DFT results

DFT-r2SCAN predicts that rhombohedral Fe6CoGe (R-3m, No. 166) has a G of 70 GPa and a modulus of elasticity in tension of 185 GPa.

r²SCAN+rVV10 predicts that monoclinic RbNaZrS3 (C2/c, No. 15) has a G of 15 GPa and a modulus of elasticity in tension of 38 GPa.